Relaxed structures from a DFT study of Mn on Ga's site next to P on N's site in GaN (P63mc)

They can include metastable forms, forms that only their symmetry keeps from distorting, and reference structures, such as a clean host or a free molecule. Many lattices were held, and may come from another functional. Learned potentials proposed many of the starting structures, and made any amorphous part.

A supercell with the defect (35 Ga, 1 Mn, 35 N and 1 P atoms, net moment 4 μB), relaxed in r2SCAN:
72
Lattice="-7.9599 2.7574 5.1846 7.9599 -2.7574 5.1846 4.7759 8.2721 5.1846" pbc="T T T"
N -0.031 1.913 1.952
Ga -1.58 0.922 2.589
Ga 1.596 1.129 2.634
N 6.386 -1.842 4.549
N -1.563 0.92 4.534
N 4.783 0.919 4.535
N -3.183 3.673 4.55
N -0.007 3.692 4.542
N 3.173 3.666 4.544
N 1.599 0.947 4.566
Ga 4.806 -0.91 5.184
Ga -3.162 1.83 5.18
Ga 3.206 1.842 5.182
Ga -0.004 1.857 5.18
Ga 6.361 1.854 5.183
Ga -1.599 4.602 5.186
Ga 1.59 4.592 5.186
Ga 4.757 4.597 5.186
Ga 3.165 7.347 5.185
P 6.367 7.353 6.934
N 4.798 -0.909 7.124
N -3.099 1.834 7.136
N 3.201 1.822 7.12
N 0.014 1.855 7.121
N 6.349 1.864 7.133
N 4.725 4.542 7.136
N 7.995 4.533 7.137
N -1.595 4.603 7.135
N 1.581 4.584 7.136
N -4.732 4.654 7.136
N -0.029 7.335 7.122
N 3.096 7.354 7.137
Ga 1.603 0.963 7.734
Ga 0.053 9.164 7.728
Ga -1.535 0.915 7.784
Ga 4.783 0.919 7.783
Ga 7.937 0.973 7.776
Ga 3.154 3.639 7.781
Ga 9.575 3.641 7.781
Ga -3.178 3.674 7.771
Ga -0.011 3.685 7.78
Ga 6.355 3.694 7.771
Ga 4.59 6.339 7.821
Ga 8.144 6.333 7.821
Ga -1.607 6.435 7.784
Ga 1.54 6.418 7.783
Ga -4.754 6.465 7.784
N 1.594 1.04 9.671
N -0.016 3.701 9.728
N 3.188 3.682 9.725
N 6.358 3.679 9.719
N 9.534 3.668 9.727
N -1.603 6.449 9.734
N 1.594 6.412 9.727
N -3.292 9.139 9.669
N 0.114 9.128 9.668
N 4.754 6.426 9.754
N 7.992 6.42 9.757
Mn -1.586 10.106 9.906
Ga 6.371 7.354 10.34
Ga 3.189 1.846 10.37
Ga 0.005 1.861 10.369
Ga 1.593 4.584 10.367
Ga 4.771 4.582 10.366
Ga 7.95 4.571 10.367
Ga 0.008 7.342 10.369
Ga 3.161 7.363 10.364
N 1.603 4.58 12.318
N 4.783 4.598 12.305
N 3.175 7.36 12.308
N 6.376 7.352 12.346
Ga 4.742 6.417 12.915

A supercell with the defect (35 Ga, 1 Mn, 35 N and 1 P atoms, net moment 4 μB), relaxed in HSE06:
72
Lattice="-7.9599 2.7574 5.1846 7.9599 -2.7574 5.1846 4.7759 8.2721 5.1846" pbc="T T T"
N -0.031 1.913 1.953
Ga -1.58 0.922 2.589
Ga 1.596 1.137 2.635
N 6.386 -1.842 4.549
N -1.563 0.919 4.535
N 4.782 0.92 4.537
N -0.008 3.691 4.542
N 3.172 3.666 4.544
N 1.599 0.948 4.567
N -3.184 3.673 4.55
Ga 4.806 -0.91 5.184
Ga -3.162 1.829 5.179
Ga 3.205 1.843 5.182
Ga -0.005 1.857 5.18
Ga 6.362 1.855 5.183
Ga -1.599 4.601 5.185
Ga 1.589 4.591 5.185
Ga 4.756 4.597 5.186
Ga 3.164 7.345 5.183
P 6.368 7.353 6.942
N 4.799 -0.908 7.123
N -3.098 1.834 7.138
N 3.202 1.824 7.12
N 0.014 1.855 7.12
N 6.35 1.863 7.134
N 4.725 4.541 7.138
N 7.995 4.532 7.138
N -1.595 4.603 7.136
N 1.581 4.583 7.137
N -4.733 4.655 7.138
N -0.028 7.333 7.121
N 3.095 7.353 7.138
Ga 1.604 0.968 7.732
Ga 0.058 9.161 7.727
Ga -1.535 0.915 7.782
Ga 4.784 0.92 7.781
Ga 7.937 0.973 7.776
Ga 3.154 3.639 7.781
Ga 9.574 3.641 7.78
Ga -3.178 3.674 7.771
Ga -0.011 3.684 7.78
Ga 6.356 3.692 7.772
Ga 4.582 6.335 7.822
Ga 8.151 6.329 7.822
Ga -1.606 6.435 7.783
Ga 1.54 6.417 7.782
Ga -4.753 6.465 7.783
N 1.595 1.052 9.669
N -0.017 3.701 9.729
N 3.189 3.684 9.725
N 6.357 3.679 9.721
N 9.533 3.667 9.727
N -1.603 6.449 9.735
N 1.594 6.41 9.727
N -3.299 9.133 9.668
N 0.122 9.123 9.667
N 4.755 6.427 9.755
N 7.991 6.42 9.758
Mn -1.586 10.108 9.892
Ga 6.371 7.355 10.339
Ga 3.189 1.85 10.369
Ga 0.005 1.861 10.368
Ga 1.593 4.584 10.366
Ga 4.771 4.583 10.366
Ga 7.95 4.57 10.366
Ga 0.009 7.341 10.368
Ga 3.161 7.362 10.363
N 1.603 4.58 12.319
N 4.784 4.597 12.304
N 3.175 7.359 12.307
N 6.376 7.353 12.353
Ga 4.739 6.414 12.914

A supercell with the defect (35 Ga, 1 Mn, 35 N and 1 P atoms, net moment 4 μB), relaxed in PBEsol:
72
Lattice="-7.9599 2.7574 5.1846 7.9599 -2.7574 5.1846 4.7759 8.2721 5.1846" pbc="T T T"
N -0.031 1.911 1.952
Ga -1.58 0.921 2.591
Ga 1.596 1.126 2.632
N 6.385 -1.841 4.549
N -1.566 0.92 4.537
N 4.782 0.919 4.537
N -3.182 3.673 4.55
N -0.007 3.692 4.542
N 3.174 3.668 4.544
N 1.598 0.949 4.563
Ga 4.805 -0.91 5.185
Ga -3.167 1.832 5.181
Ga 3.205 1.843 5.183
Ga -0.005 1.857 5.181
Ga 6.362 1.853 5.184
Ga -1.599 4.601 5.187
Ga 1.59 4.592 5.187
Ga 4.76 4.6 5.187
Ga 3.17 7.348 5.185
P 6.367 7.351 6.906
N 4.797 -0.91 7.126
N -3.099 1.834 7.136
N 3.199 1.821 7.122
N 0.017 1.853 7.123
N 6.349 1.864 7.134
N 4.725 4.542 7.136
N 7.994 4.533 7.137
N -1.595 4.603 7.136
N 1.581 4.585 7.137
N -4.732 4.653 7.136
N -0.028 7.337 7.124
N 3.097 7.354 7.137
Ga 1.603 0.957 7.735
Ga 0.048 9.167 7.73
Ga -1.535 0.915 7.784
Ga 4.783 0.92 7.783
Ga 7.938 0.973 7.777
Ga 3.154 3.639 7.782
Ga 9.576 3.642 7.781
Ga -3.178 3.674 7.772
Ga -0.01 3.684 7.782
Ga 6.356 3.694 7.773
Ga 4.591 6.34 7.82
Ga 8.143 6.335 7.82
Ga -1.607 6.436 7.785
Ga 1.541 6.42 7.783
Ga -4.754 6.465 7.784
N 1.594 1.025 9.676
N -0.015 3.698 9.729
N 3.187 3.68 9.726
N 6.358 3.68 9.721
N 9.537 3.669 9.727
N -1.603 6.447 9.734
N 1.592 6.414 9.728
N -3.279 9.146 9.674
N 0.101 9.136 9.673
N 4.753 6.426 9.751
N 7.993 6.42 9.754
Mn -1.586 10.106 9.9
Ga 6.371 7.354 10.331
Ga 3.188 1.842 10.37
Ga 0.006 1.855 10.37
Ga 1.593 4.584 10.367
Ga 4.77 4.582 10.367
Ga 7.951 4.571 10.367
Ga 0.004 7.345 10.37
Ga 3.161 7.362 10.365
N 1.603 4.58 12.318
N 4.784 4.6 12.306
N 3.177 7.359 12.31
N 6.376 7.352 12.334
Ga 4.748 6.42 12.917

A supercell with the defect (35 Ga, 1 Mn, 35 N and 1 P atoms, net moment 4 μB), relaxed in RPBE:
72
Lattice="-7.9599 2.7574 5.1846 7.9599 -2.7574 5.1846 4.7759 8.2721 5.1846" pbc="T T T"
N -0.031 1.911 1.953
Ga -1.579 0.921 2.591
Ga 1.596 1.121 2.631
N 6.386 -1.842 4.549
N -1.565 0.921 4.536
N 4.783 0.919 4.536
N -0.007 3.692 4.543
N 3.174 3.668 4.545
N 1.599 0.946 4.563
N -3.182 3.673 4.551
Ga 4.805 -0.91 5.184
Ga -3.166 1.832 5.183
Ga 3.206 1.842 5.181
Ga -0.005 1.857 5.18
Ga 6.362 1.854 5.185
Ga -1.599 4.602 5.187
Ga 1.591 4.592 5.188
Ga 4.76 4.6 5.189
Ga 3.169 7.349 5.187
P 6.367 7.35 6.905
N 4.798 -0.909 7.125
N -3.1 1.835 7.137
N 3.201 1.821 7.121
N 0.016 1.854 7.121
N 6.349 1.865 7.134
N 4.725 4.542 7.137
N 7.993 4.533 7.138
N -1.595 4.603 7.137
N 1.581 4.584 7.137
N -4.732 4.652 7.137
N -0.029 7.336 7.122
N 3.097 7.356 7.138
Ga 1.604 0.959 7.733
Ga 0.051 9.166 7.727
Ga -1.534 0.915 7.785
Ga 4.784 0.919 7.784
Ga 7.937 0.974 7.778
Ga 3.153 3.638 7.783
Ga 9.577 3.642 7.782
Ga -3.179 3.673 7.772
Ga -0.011 3.684 7.782
Ga 6.355 3.696 7.772
Ga 4.594 6.343 7.819
Ga 8.139 6.337 7.819
Ga -1.607 6.435 7.786
Ga 1.54 6.418 7.784
Ga -4.754 6.465 7.785
N 1.594 1.031 9.675
N -0.016 3.698 9.73
N 3.188 3.679 9.726
N 6.358 3.68 9.72
N 9.536 3.67 9.728
N -1.603 6.448 9.735
N 1.592 6.412 9.729
N -3.285 9.143 9.672
N 0.108 9.132 9.672
N 4.755 6.428 9.752
N 7.991 6.421 9.754
Mn -1.585 10.105 9.896
Ga 6.371 7.354 10.332
Ga 3.189 1.841 10.372
Ga 0.005 1.855 10.372
Ga 1.593 4.583 10.368
Ga 4.77 4.582 10.365
Ga 7.95 4.571 10.366
Ga 0.003 7.344 10.371
Ga 3.16 7.363 10.363
N 1.603 4.58 12.319
N 4.784 4.599 12.305
N 3.176 7.36 12.308
N 6.376 7.352 12.337
Ga 4.746 6.42 12.914
